{"compound": "freestanding (112)-oriented tetragonal HfO2 (P42/nmc) thin film with a thickness of 8 cation layers", "system": "reference cell for hkl: 3.6 × 3.6 × 5.2 Å, adsorbate loading per face: 3 H2O per 36 Å²", "method": "LDA on r2SCAN+rVV10 geometries", "remark": "not checked against measurements; it may have no barrier to the lower form; only metastable", "energy with respect to the bulk monoclinic (P21/c) phase and isolated H2O at 0 K [meV per cation]": -0.1}
{"compound": "freestanding (001)-oriented monoclinic ZrO2 (P21/c) thin film with a thickness of 8 cation layers", "system": "adsorbate density 2 H2O/27 Å² on each face", "method": "LDA on r2SCAN+rVV10 geometries", "remark": "not checked against measurements", "energy with respect to the bulk monoclinic (P21/c) phase and isolated H2O at 0 K [meV per cation]": -81.2}
{"compound": "freestanding (110)-oriented monoclinic Hf0.5Zr0.5O2 (P21/c) thin film with a thickness of 8 cation layers", "system": "Hf/Zr alternating plane by plane, after adsorption of 4 H2O per side per 38 Å² cell", "method": "r2SCAN on r2SCAN+rVV10 geometries", "remark": "not checked against measurements", "energy with respect to the bulk monoclinic (P21/c) phase and isolated H2O at 0 K [meV per cation]": -188.7, "parent bulk phase energy with the monoclinic (P21/c) bulk set to zero [meV per cation]": 0.3}